With PET-OMat-S (machine-learned potential), we obtain for a Ge(Sn) center in zeta′-Au5Sn (1 of 4 replaced) a substitutional energy of 0.51 eV.

Calculations on a Ta(Ti) center in Co4CrTi (F-43m, No. 216) (1 of 4 replaced) with PET-OMat-S (machine-learned potential) yield a substitutional energy of 0.18 eV.

With PBE+D3(BJ), we obtain for Cl substituting for S (6-fold site) in Sb2S3 (R-3m) (under -0.5% of biaxial strain in the (0001) plane, 1 in 21) a substitutional energy of 0.24 eV.

Calculations on Sn substituting for Zr in ZrHg3 (Pm-3m) (1 in 8) with PBEsol yield a substitutional energy of 1.07 eV.

With AM05, we obtain for B substituting for C in tetragonal LaC2 (I4/mmm) (1 in 16) (remark: doubtful: it includes the strain energy of another functional's geometry) a substitutional energy of 0.74 eV.

Calculations on a F(O) center (next to 2 Ti) in Ba2NbO6Ti (Cmmm, No. 65) (1 of 18 replaced) with SevenNet-0 (machine-learned potential) yield a substitutional energy of -0.39 eV.

Calculations on Pd substituting for Ni in Ni (Fm-3m) (1 in 27) with PBE yield a substitutional energy of 0.24 eV.

Calculations on Zr substituting for Ti in Hf3TiN4 (Pm-3m) (1 in 4) with PET-OMat-S (machine-learned potential) yield a substitutional energy of -0.14 eV.

With PBE, we obtain for In substituting for Ti in Mn2TiSnO6 (R3) (1 in 4) a substitutional energy of 4.52 eV.

With PET-OMat-S (machine-learned potential), we obtain for a S(N) center in spinel germanium nitride (1 of 16 replaced) a substitutional energy of 1.62 eV.

With PBE, we obtain for O substituting for N (site 4 of 4) in Hf2TiN3 (P2/m) (1 in 12) a substitutional energy of -1.58 eV.

With PBEsol, we obtain for an Ag(Au) center in AuSi3Sr (I4mm, No. 107) (1 of 5 replaced) a substitutional energy of 0.90 eV.

Calculations on a Ti(Nb) center in C3HfNbW2 (R3m, No. 160) (1 of 4 replaced) with PBE yield a substitutional energy of -0.15 eV.

Calculations on an Al(Sn) center in rock salt tin telluride (Fm-3m, No. 225) (1 of 16 replaced) with r2SCAN (remark: doubtful) yield a substitutional energy of 0.21 eV.

Calculations on a Pb(Al) center in AlBMo (C2/c, No. 15) (1 of 10 replaced) with PBEsol yield a substitutional energy of 3.11 eV.

With LDA, we obtain for a Ge(Sb) center (site 2 of 5) in ordered In0.2Al0.8Sb (Cm, No. 8) (1 of 15 replaced) (remark: doubtful: it includes the strain energy of another functional's geometry) a substitutional energy of 0.76 eV.